When C4H11NO2S (Pmn21) (+2.25% [100]/[001] shear strain) is calculated with rVV10, the directional harmonic mean hole mass ⟨1/m_h*⟩⁻¹ is 1.433 m0, the E(ε) − E(0) is 0.215 meV atom⁻¹ and the shear stress is 0.360 GPa.

When Ge2 Pd5 Sr1 (Immm) is calculated with PET-OMat-S (machine-learned potential), the lowest zone-center optical phonon frequency (negative if imaginary) is 65.74 cm⁻¹.

We ran DFT-LDA on Pd3 Zn1 (Fm-3m) and found that its calculated E_g is 0.00 eV.

We ran MACE-MPA-0 (machine-learned potential) on Ag1 Mn1 Te4 Ti1 (Imma) and found that its average volume per atom is 28.3 Å^3/atom.